face-centred cubic iridium (100) with a thin melt-quenched SiC cap layer, 44×10¹⁸ atoms/m² layer, arithmetic mean of 2 samples, lateral supercell area 118 Å² by r²SCAN (remark: a learned potential made the layer) -> mean Ir–Si bond distance across the interface between added atoms and substrate 2.42 Å